{"compound": "amorphous HfO2 surface bearing 6.7 OH groups per nm²", "system": "tetrakis(dimethylamido)hafnium adsorbed on a full inhibitor layer of 1-hexyne (bound by BuCCH + OH* → C6H9* + H2O; 5.0 per nm²), 1.19 nm² surface unit cell", "method": "HSE06-D3(BJ)//r2SCAN+rVV10", "remark": "not checked against measurements; one patch of a glass that a learned potential made", "non-dissociative adsorption energy (negative if bound) [eV]": -0.78}
{"compound": "amorphous SiO2 surface bearing 4.1 OH groups per nm²", "system": "H2O adsorbed on a full inhibitor layer of octylphosphonic acid (bound by OctPO3H2 + OH* → PC8H18O3* + H2O; 4.1 per nm²), 1.45 nm² surface unit cell", "method": "transition-state theory on r2SCAN+rVV10", "remark": "this method missed its lab check on layers' densities and losses; one patch of a glass that a learned potential made; the reference surface relaxed to a lower form; the slab has a lower form", "activation energy for molecular desorption from the Arrhenius equation at 250 °C [eV]": 0.85, "log10(A_des / s⁻¹) for molecular desorption at 250 °C": 17.5, "base-10 logarithm of the rate constant for desorption of the intact molecule in s⁻¹ at 150 °C": 7.3, "base-10 logarithm of the rate constant for desorption of the intact molecule in s⁻¹ at 250 °C": 9.3, "base-10 logarithm of the rate constant for desorption of the intact molecule in s⁻¹ at 350 °C": 10.6, "base-10 logarithm of the rate constant for desorption of the intact molecule in s⁻¹ at 450 °C": 11.5}
{"compound": "bare ruthenium(0001)", "system": "reaction [C4H9S]* + Ru(acac)2(CO)2 → [C4H9S]Ru(acac)2(CO)* + CO (Ru(acac)2(CO)2 = bis(acetylacetonato)dicarbonylruthenium) at a full inhibitor layer of butanethiol (bound by BuSH → C4H9S* + ½ H2; 5.7 per nm²), 1.57 nm² surface unit cell", "method": "optB88-vdW//r2SCAN+rVV10", "remark": "not checked against measurements; from a constrained structure, not a true saddle", "apparent activation energy relative to the separated reactants [eV]": 7.20, "E_TS − E_IS, with the adsorbed state as initial state (IS) [eV]": 8.01}
{"compound": "bare TiN(100)", "system": "tris(cyclopentadienyl)lanthanum adsorbed on a full inhibitor layer of butanethiol (bound by BuSH → C4H9S* + ½ H2; 5.6 per nm²), 1.78 nm² cell", "method": "transition-state theory on optB88-vdW//r2SCAN+rVV10", "remark": "not checked against measurements; the reference layer relaxed to a lower form; with estimated vibrations", "activation energy for molecular desorption from the Arrhenius equation at 250 °C [eV]": 0.79, "base-10 logarithm of the rate constant for desorption of the intact molecule in s⁻¹ at 150 °C": 8.1, "base-10 logarithm of the rate constant for desorption of the intact molecule in s⁻¹ at 250 °C": 10.0, "base-10 logarithm of the rate constant for desorption of the intact molecule in s⁻¹ at 350 °C": 11.2}
{"compound": "molybdenum (110) surface with an ordered (2×1) oxygen adlayer in three-fold hollows at half-monolayer coverage", "system": "reaction [C6H6N]* + HfCl4 → Cl* + [C6H6N]HfCl3* at a full inhibitor layer of aniline (bound by aniline → C6H6N* + ½ H2; 3.9 per nm²), less one molecule per cell,, 1.82 nm² surface unit cell", "method": "rev-vdW-DF2//r2SCAN+rVV10", "remark": "not checked against measurements", "E(adsorbed products) − E(separated reactants) [eV]": -0.28, "ΔE_rxn (separated reactants → separated products) [eV]": 1.70}
{"compound": "bare copper(111)", "system": "reaction Hf(NMe2)4 → Hf(NMe2)3* + NMe2* (Hf(NMe2)4 = tetrakis(dimethylamido)hafnium) at a full inhibitor layer of butanoic acid (bound by nPrCOOH → C4H7O2* + ½ H2; 6.1 per nm²), less one molecule per cell,, 10 Pa gas pressure, 1.48 nm² cell", "method": "transition-state theory on optB88-vdW//r2SCAN+rVV10", "remark": "not checked against measurements; a higher saddle may lie on the way; a surface atom is drawn up, over an unknown barrier; an unconfirmed saddle; the inhibitors move aside, over an unknown barrier; with estimated vibrations", "base-10 logarithm of the unimolecular rate constant from the adsorbed state in s⁻¹ at 250 °C": -17.6}
{"compound": "bare tungsten(110)", "system": "bis(ethylcyclopentadienyl)ruthenium adsorbed on a full inhibitor layer of aniline (bound by aniline → C6H6N* + ½ H2; 2.7 per nm²), less one molecule per cell,, 1.48 nm² surface unit cell", "method": "transition-state theory on rev-vdW-DF2//r2SCAN+rVV10", "remark": "not checked against measurements; with estimated vibrations", "activation energy for molecular desorption from the Arrhenius equation at 250 °C [eV]": 0.82, "base-10 logarithm of the rate constant for desorption of the intact molecule in s⁻¹ at 150 °C": 8.4, "base-10 logarithm of the rate constant for desorption of the intact molecule in s⁻¹ at 250 °C": 10.3, "base-10 logarithm of the rate constant for desorption of the intact molecule in s⁻¹ at 350 °C": 11.6}
{"compound": "Ge(100)-(2×1), with one H on each dimer atom", "system": "reaction Ge-H* + SiCl4 → Ge-SiCl3* + HCl, 1.28 nm² cell", "method": "rev-vdW-DF2//r2SCAN+rVV10", "remark": "not checked against measurements", "E(adsorbed products) − E(separated reactants) [eV]": 0.06, "ΔE_rxn (separated reactants → separated products) [eV]": 0.20, "desorption energy of the gaseous by-product [eV]": 0.14}
{"compound": "β-Si3N4(0001) surface with 6.0 Cl atoms and 6.0 NH groups per nm²", "system": "reaction N-H* + HfCp(NMe2)3 → N-Hf(C5H5)(NMe2)2* + HNMe2 (HfCp(NMe2)3 = (cyclopentadienyl)tris(dimethylamido)hafnium), 1.50 nm² surface unit cell", "method": "r2SCAN+rVV10", "remark": "this method missed its lab check on barriers; a higher saddle may lie on the way; an unconfirmed saddle", "E_TS − E_IS, with the adsorbed state as initial state (IS) [eV]": 3.37, "apparent activation energy relative to the separated reactants [eV]": 2.74}